{"compound": "hexagonal barium monotelluride", "space_group": "P6_3/mmc", "method": "r2SCAN+rVV10", "main component Vzz of the EFG tensor at Ba [×10²¹ V/m²]": -5.46, "Ba-site field-gradient asymmetry parameter": 0.00, "magnitude of CQ(Ba) [MHz]": 31.2, "Ba NQR frequency ν_NQR (highest line) [MHz]": 15.6, "main component Vzz of the EFG tensor at Te [×10²¹ V/m²]": -2.10, "Te-site field-gradient asymmetry parameter": 0.00}